compound  space group  system  functional  result
AlTi$_3$C  R$\bar{3}$m, rhombohedral  point defect $\mathrm{W_{Al}}$, substituted fraction x = 1/7  DFT-r2SCAN  substitution energy 1.7 eV
Ni$_4$Pt$_7$CoFe$_2$  P4mm, tetragonal  -  DFT (LDA)  density of states within about 0.4 eV of the Fermi level 1.419 states/eV per atom; spin polarisation near the Fermi level -21.31 %; largest spin moment on one atom 2.693 μB
Zr$_5$Te$_6$  P$\bar{3}$m1, trigonal  point defect $\mathrm{Bi_{Zr}}$ (site 2 of 4), substituted fraction x = 1/15  WC  density of states within about 0.4 eV of the Fermi level 0.624 states/eV per atom
PdYAs  P4/nmm, tetragonal  point defect $\mathrm{N_{i}}^{0}$, supercell size: 24 atoms  DFT-HSE06  density of states within about 0.4 eV of the Fermi level 0.213 states/eV per atom